Computed values

With hybrid DFT (HSE06), we obtain for LiBiO₂ [P4/nmm] a computed monolayer band gap of 1.99 eV.
With r2SCAN with HSE06 band edges, we obtain for an oxygen interstitial in M-yttrium orthotantalate [C2/c] (in the growth that favours it most) a formation energy in the +2 charge state with the Fermi level at the valence band maximum of 1.24 eV, a formation energy in the +1 charge state with the Fermi level at the valence band maximum of 1.79 eV, a formation energy in the 0 charge state with the Fermi level at the valence band maximum of 2.68 eV, a formation energy in the -1 charge state with the Fermi level at the valence band maximum of 5.61 eV and a formation energy in the -2 charge state with the Fermi level at the valence band maximum of 8.26 eV.
Calculations on bromine replacing selenium in CsAs₂Se₃ [Pnma] (site 4c at 0.09 0.25 0.59, in the growth that favours it most) with r2SCAN+rVV10 with HSE06 band edges yield an E_form (EF at midgap) of 0.98 eV.
With r2SCAN with HSE06 band edges, we obtain for a vacant gold site in KAu(IO₃)₄ [C2] (in equilibrium with the phases into which the crystal would decompose) (remark: further charges may be stable) a formation energy in the -3 charge state with the Fermi level at the valence band maximum of 9.59 eV.
Calculations on germanium replacing aluminum in beta-aluminum trifluoride (site 8d at 0.25 0.25 0) with r2SCAN with HSE06 band edges yield an unpaired-spin count for q = +1 of 0.00, an unpaired-spin count for q = 0 of 1 and an unpaired-spin count for q = -1 of 0.00.
With DFT (r2SCAN), we obtain for a random alloy of Nb3Te0.5Sb0.5 [Pm-3n] a volume per atom of 18.3 A^3/atom.
Calculations on the ordered BaZr₀.₇₅Ti₀.₂₅O₃ (101) surface [P4/mmm] (terminated by half a plane of BaO, with TiO₂ beneath, from the bulk band edges) with DFT (r2SCAN) yield a CBM depth below vacuum of 3.27 eV.
Calculations on O on F's site in ZnPtF6 [R-3] with r2SCAN with HSE06 band edges yield an emission FWHM at 300 K for hole capture in charge state -1 of 0.50 eV.